DFT results

NaCuCdSe2 in P2/c; DFT-r2SCAN; formation energy from the elements -0.71 eV per atom
Rh2ZnGa2 in P4/mbm; DFT-r2SCAN; cell volume per atom 14.6 Å³/atom
Zr6Sn2Si in P-62m; DFT-r2SCAN; cell volume per atom 21.9 Å³/atom
MoPdP2 in P63/mmc; DFT-r2SCAN; Im ε_inter at ħω = 0.5 eV 26; Im ε_inter at ħω = 0.75 eV 26; Im ε_inter at ħω = 1 eV 28; Im ε_inter at ħω = 1.25 eV 22; Im ε_inter at ħω = 1.5 eV 18; Im ε_inter at ħω = 2 eV 23